Computed values

1. cubic diamond (carbon), interstitial H neighboring a C interstitial, minimum-energy configuration at every charge state: DD-r²SCAN relaxation volume (charge -1, Fermi level at the valence band top) 13.0 Å³, relaxation volume (charge -1, Fermi level at the conduction band bottom) 12.1 Å³, slope of the formation energy with tensile biaxial strain in the (001) plane (charge -1, Fermi level at the valence band top, minimum over orientations) -889 meV/%, slope of the formation energy with tensile biaxial strain in the (001) plane (charge -1, Fermi level at the valence band top, maximum over orientations) -256 meV/%, slope of the formation energy with tensile strain under uniaxial stress along [110] (charge -1, Fermi level at the valence band top, minimum over orientations) -462 meV/%, slope of the formation energy with tensile strain under uniaxial stress along [110] (charge -1, Fermi level at the valence band top, maximum over orientations) -113 meV/%
2. monoclinic hafnium oxide, interstitial Li neighboring a C-on-O substitution, minimum-energy configuration at every charge state: r²SCAN (remark: not checked against measurements) relaxation volume (charge -1, Fermi level at the valence band top) 10.7 Å³, relaxation volume (charge -1, Fermi level at the conduction band bottom) 9.8 Å³, slope of the formation energy with tensile biaxial strain in the (001) plane (charge -1, Fermi level at the valence band top) -155 meV/%, slope of the formation energy with tensile strain under uniaxial stress along [100] (charge -1, Fermi level at the valence band top) -140 meV/%